Task: estimate the r²SCAN+rVV10 on rev-vdW-DF2 geometries result for an ordered monolayer of the carboxylic acid C11H5F17O2 (R-COOH → RCOO* + H*, R = 1H,1H,2H,2H-perfluorodecyl, H* on a surface anion) on bare monoclinic WO3(001) (3.69 molecules per nm², 2 per cell) (remark: not checked against measurements; protons moved, so the layer isn't quite the equation's product).
Answer: reaction energy per molecule relative to the uncoated surface and gas-phase molecules (negative = favorable) -2.26 eV

Task: estimate the CCSD(T)//PBE0-D3(BJ) result for the gas-phase reaction Cd(OMe)2 → Cd(OMe) + OMe (remark: not checked against measurements).
Answer: ΔH_diss(298 K) of the bond 278.7 kJ mol⁻¹

Q: What does r²SCAN with semicore states give for a Ga atom (bonded to 5 O at 1.84 to 2.14 Å) in non-crystalline In–Ga–Zn oxide with [In]:[Ga]:[Zn] = 1:2:1 (defect-free quenched configuration #1) (remark: such values missed their lab check; a learned potential made the glass)?
A: The ⁷¹Ga quadrupole coupling constant (C_Q) is 15.9 MHz.

Task: estimate the LAK on r²SCAN geometries result for an O atom (bonded to 1 In and 2 Ga; 3.98 Å from the defect) at an O vacancy (charge +2; the missing O was bonded to 4 In and 1 Ga; nearest metals Ga at 2.2 Å, In at 2.2 Å, In at 2.4 Å, In at 2.5 Å and In at 2.6 Å) in amorphous oxide of In and Ga in the atomic ratio 3:1 (remark: such values missed their lab check; a learned potential made the glass; includes a lasting rearrangement of the glass).
Answer: ¹⁷O C_Q 5.66 MHz

Q: What does ωB97M-V//ωB97X-D3(BJ) give for gaseous SiF3(OEt) (name: ethoxytrifluorosilane)?
A: The energy of the relaxed cation relative to the cation at the neutral geometry is -0.81 eV.

Q: What does scalar-relativistic LDA give for an isolated pair of neutral Rh and W atoms (lowest electronic state found, relative to the separate atoms) (remark: not checked against measurements)?
A: The V(r = 0.4 Å) is 7510.3 eV, the V(r = 0.45 Å) is 5205.8 eV, the V(r = 0.5 Å) is 3663.7 eV, the V(r = 0.6 Å) is 1957.0 eV, the V(r = 0.7 Å) is 1113.0 eV and the V(r = 0.8 Å) is 644.2 eV.

Task: estimate the r²SCAN+rVV10 result for one NO molecule in BPSG dielectric containing three boron and two phosphorus atoms per 14 silicon atoms (represented by Si28B6P4O75) (at one cell's bottleneck, in a ring of 5 Si, 1 B, 1 P and 7 O atoms, centred 2.21 Å from the nearest atom of the undisturbed glass, closest contact N to B 2.52 Å, at the transition state) (remark: the glass is a bond-switching model; the search can miss sites where the gas takes an electron or reacts).
Answer: ω_harm of the guest (highest mode, fixed host) 1980 cm⁻¹, 2nd highest harmonic normal-mode frequency of the gas species with the glass network fixed 260 cm⁻¹, 3rd highest guest harmonic frequency in the frozen-host approximation 230 cm⁻¹, rigid-host harmonic frequency ω of guest mode 4 (in descending order of frequency) 170 cm⁻¹ and rigid-host harmonic frequency ω of guest mode 5 (in descending order of frequency) 100 cm⁻¹

Q: What does HSE06 hybrid DFT give for SrCd (Pm-3m) (r2SCAN structure)?
A: The Fermi velocity averaged over the Fermi surface is 8.41 ×10⁵ m/s.